Calculated properties

| formula | symmetry | case | functional | refractive index n at 589 nm with electron-hole interaction | expt. |
|---|---|---|---|---|---|
| Mg3ZnO4 | Pmmm | -1.2% biaxial strain in the (001) plane | HSE06+BSE | 1.910 | - |
| PbAl₂Si₂O₈ | P-3 | - | HSE06+BSE | 1.842 | - |
| hexagonal barium chloride | - | - | HSE06+BSE | 1.954 | BaCl2 (α, Pnma): refractive index 1.73 (at 589 nm) |
| MgSnO₂ | I4mm | biaxially strained by -0.5% in the (100) plane | HSE06+BSE | 2.338 | - |
| lithium orthothiophosphate | I-43m | - | HSE06+BSE | 2.487 | - |
| ordered Ga₀.₂Al₀.₈N | I4/m | pressurized to 8 GPa | HSE06+BSE | 2.316 | - |
| Mg₂BN₂Cl | C2/c | - | HSE06+BSE | 2.004 | - |
| K₂Mg₂Si₂O₇ | P-31m | - | G0W0+BSE | 1.689 | - |